First-principles data

According to PBEsol, with the gap widened to HSE06's, 1T-tin diselenide (P-3m1) has an ε_∞ (scissor-corrected to the HSE06 gap) of 10.8 and a static dielectric constant ε_0 with a scissor correction to the HSE06 gap of 18.4.
At the r2SCAN level, Pd2TiO6 (P21/m) shows a modulus of rigidity of 44 GPa and an elastic modulus (E) of 115 GPa.
According to r2SCAN, the HfSn2S4 (001) surface (Pnma) has an ionization potential (IP) of 4.6 eV.
According to r2SCAN+rVV10, BaSbF5 (P4/nmm) has a static relative permittivity of 9.
At the r2SCAN+U, with HSE06's ε∞ level, LaBiFe2O6 (R3) shows a maximum thickness-mode coupling k_t² for longitudinal bulk acoustic waves of 16.1 %, a maximum longitudinal piezoelectric voltage coefficient of 44.1 mV m/N, a max. harvester FoM e31,f²/ε of 4.9 GPa and a max. thickness-shear k² of 9.3 %.
According to HSE06 with spin-orbit coupling, TlBaPbBiAsF5 (R3m) has a uniaxial spin fraction at the CB edge (HSE06) of 50 %, a CB-edge spin splitting Δ_c from HSE06 of 129 meV, an energy gap E_g from the HSE06 hybrid functional with spin–orbit interaction of 0.65 eV, a uniaxial share of the spin texture around the valence band maximum, calculated with HSE06 of 50 %, a spin splitting at the top of the valence band with the HSE06 hybrid functional of 17 meV and a linear-in-k spin-splitting parameter of the valence band edge from HSE06 of 0.40 eV Å.
At the HSE06+D3 level, Mg2Al2C2S (R-3m) shows an E_f of -0.6 eV atom⁻¹.
At the r2SCAN level, the (101) surface of LiCu2Sn (Pmmn) shows a work function φ of 3.4 eV.